Calculated properties

[RPBE on r²SCAN geometries] InGaZnO4, O primary knock-on atom (PKA), layered Ga/Zn-ordered phase, axes b < a < c, first shell 2 Ga and 2 Zn, N = 182, 0 K, initial velocity along [0.73 1 0.09], 38° from the nearest neighbour bond, O atom 3.2 Å along the track at 0.5 Å impact parameter, one trajectory, recoil energy 15.7 eV (remark: not checked against measurements; may be off, as a trajectory didn't conserve energy well; may depend on the k-points and the cell's size): potential energy over the perfect crystal's (at the trajectory's highest frame) = 11.63 eV
[r²SCAN] cubic BN (F-43m, no. 216), B primary knock-on atom (PKA), single 61.6 eV recoil event, 4 N nearest neighbours, 184-atom supercell at 0 K, initial velocity ~3° from [-1-1-1] and 68° from the vector to one of those neighbours, aimed to miss the N atom 4.7 Å ahead by 0.2 Å (remark: not checked against measurements): potential energy over the perfect crystal's (at the trajectory's highest frame) = 43.89 eV